SiO$_2$ (silica) (space group Cc, #9), (010) facet, 4.4 Å film; PBE; surface formation energy 0.55 J m⁻² [expt.: SiO2 (phase not stated): mean surface energy = 0.307 J/m² (silica)]
FeB (space group Pnma), (001) surface, 7.9 Å film; PBE (remark: doubtful: it includes the strain energy of another functional's geometry); surface formation energy 2.77 J m⁻²
vanadium antimonide V$_3$Sb$_2$ (space group R$\bar{3}$m, #166); r2SCAN; volume 17.8 A^3/atom
BiOI (bismuth oxyiodide) (space group Pnma, #62); PBEsol; static relative permittivity 27.8
Ba$_3$Sr$_2$Ta$_2$Nb$_2$O$_{15}$ (space group P3m1, #156); PBE; calculated maximum gap around the Fermi energy 3.159 eV; calculated energy gap between occupied and unoccupied states 3.159 eV
Cu5Zn8 (space group I-43m), neutral Cu-on-Zn antisite (11-fold site), 26-atom cell, Zn-rich; PBEsol (remark: doubtful: it includes the strain energy of another functional's geometry); ΔE$_f$ 0.58 eV
FeGeNi4O8 (space group F-43m); PET-OMat-S (machine-learned potential) (remark: not the ground state); bulk modulus K 166 GPa
Rh-Co compound RhCo (space group Pmmn, #59), (100) facet, 9.1 Å film; r2SCAN; net magnetization 1.50 μB per atom